Within a mean-field microkinetic model on RPBE//rev-vdW-DF2 (worse than guessing on published processes), Mo thermal ALD on Mo(110) with Mo(CO)₆ as the precursor and O₃ as the co-reactant (doses: 10 Pa for 2 s then 100 Pa for 10 s, with 5 s purges) (remark: this model missed its lab check; the model has no sink for the precursor's carbon, so any that stays limits growth; saturation is unsure, as dense layers rebuild the surface; unlimited, CVD-like growth from an endless supply of gas, with solid Mo2C favoured) is found to have a net Mo deposition per ALD cycle at 200 °C of 110000 atoms/nm², a net Mo deposition per ALD cycle at 300 °C of 140000 atoms/nm² and a net Mo deposition per ALD cycle at 400 °C of 88000 atoms/nm².